Simulation summary

TiZn (P4/nmm) (on the lattice of TiAg) was studied in DFT-HSE06, where its calculated bandgap equals 0.00 eV.

Within DFT-PBEsol, Y2Zr2Ir4AlGa (C222, No. 21) is found to have a calculated bandgap of 0.00 eV.

LaBr2I (Cmcm, No. 63) was studied in evGW0@r²SCAN, where its calculated bandgap equals 5.01 eV.

chalcopyrite-type ZnSnP2 (uniaxial strain ∥ [110]: +3%, transverse dimensions constant) was studied in HISS+SOC, where its calculated bandgap equals 1.80 eV. Measurements on unstrained ZnSnP2 (I-42d) find a band gap of 1.66 eV (298 K, direct).

Within DFT-HSE06, vanadium sulfide (VS) (P-6m2, No. 187) (lattice fixed to that of TiS) is found to have a calculated bandgap of 0.00 eV.

Within evGW@r²SCAN, scandium oxide (Sc2O3) (R-3, No. 148) is found to have a calculated bandgap of 7.62 eV. In experiments on Sc2O3 (cubic, Ia-3), the band gap is 6.0 eV.

TaPtAl (F-43m) (-1.2% uniaxial strain along [110]) was studied in M06-2X, where its calculated bandgap equals 3.43 eV.

Ca2GaSn intermetallic (P4/mmm, No. 123) was studied in DFT-HSE06, where its calculated bandgap equals 0.00 eV.